Calculated properties

## GeSi3C6 (space group Cm, no. 8), point defect Ga_Si (site 3 of 3), doped with 16.7% gallium
PBE results
density of electronic states g(E) within roughly 0.4 eV on either side of the Fermi level: 0.122 states/eV per atom

## Nb2SSe3 (space group P-6m2)
PBE+D3(BJ) results
remark: doubtful
density of electronic states g(E) within roughly 0.4 eV on either side of the Fermi level: 0.715 states/eV per atom

## Ni3Co4Mn (space group P-4m2, no. 115), point defect Fe_Co (site 3 of 3), doped with 25% iron
WC results
density of electronic states g(E) within roughly 0.4 eV on either side of the Fermi level: 1.246 states/eV per atom
spin polarization near E_F: -10.15 %
total magnetization of the cell: 11.06 Bohr magnetons
max. atomic spin moment m_s: 2.614 Bohr magnetons

## W2TiCN2 (space group P-6m2, no. 187), point defect W_Ti×, 24-atom simulation cell
PBEsol results
density of electronic states g(E) within roughly 0.4 eV on either side of the Fermi level: 0.150 states/eV per atom

## Fe3Mn3HfSiGe5 (space group P2, no. 3)
PBEsol results
density of electronic states g(E) within roughly 0.4 eV on either side of the Fermi level: 0.686 states/eV per atom
spin polarization near E_F: -24.91 %
max. atomic spin moment m_s: 1.783 Bohr magnetons
HfMn3Fe3Ge6–HfMn3Fe3Si6 mixing energy (P2 endmembers as reference): 18.58 meV per atom

## Pt2GeSi (space group P21/m), Zn substituting for Pt (site 2 of 2), 6.25% Zn
PBE results
density of electronic states g(E) within roughly 0.4 eV on either side of the Fermi level: 0.311 states/eV per atom

## WTaC2 (space group Pmm2, no. 25)
LDA results
density of electronic states g(E) within roughly 0.4 eV on either side of the Fermi level: 0.546 states/eV per atom

## Pt2Pd2GeSi3 (space group Pm)
AM05 results
density of electronic states g(E) within roughly 0.4 eV on either side of the Fermi level: 0.265 states/eV per atom

## NiCoSi4 (space group P4/mmm, no. 123)
PBE results
remark: doubtful
density of electronic states g(E) within roughly 0.4 eV on either side of the Fermi level: 0.226 states/eV per atom

## HfZrMo2Si2 (space group Pmc21), neutral Hf vacancy, 24-atom cell
r2SCAN results
density of electronic states g(E) within roughly 0.4 eV on either side of the Fermi level: 0.371 states/eV per atom

## Cu2Ni2N (space group P4/mmm, no. 123)
LDA results
remark: doubtful
density of electronic states g(E) within roughly 0.4 eV on either side of the Fermi level: 0.676 states/eV per atom
spin polarization near E_F: -24.28 %

## HfNi2Si2 (space group I4/mmm), Ti substituting for Hf, 1 in 5
r²SCAN+rVV10 results
density of electronic states g(E) within roughly 0.4 eV on either side of the Fermi level: 0.530 states/eV per atom

## CdLi2SiGe2 (space group R3m, no. 160), point defect V_Si×, 24-atom simulation cell
RPBE results
density of electronic states g(E) within roughly 0.4 eV on either side of the Fermi level: 0.231 states/eV per atom

## ZnAgPt2 (space group Pmmm, no. 47), point defect H_i×, +1% biaxial strain in the (100) plane ({100} in the parent tetragonal cell), 32-atom supercell
PBEsol results
density of electronic states g(E) within roughly 0.4 eV on either side of the Fermi level: 0.343 states/eV per atom

## α-molybdenum monoboride
PBEsol results
density of electronic states g(E) within roughly 0.4 eV on either side of the Fermi level: 0.337 states/eV per atom

## SrCo2P2 (space group I4/mmm)
rSCAN results
density of electronic states g(E) within roughly 0.4 eV on either side of the Fermi level: 0.553 states/eV per atom
spin polarization near E_F: 29.96 %
max. atomic spin moment m_s: 0.476 Bohr magnetons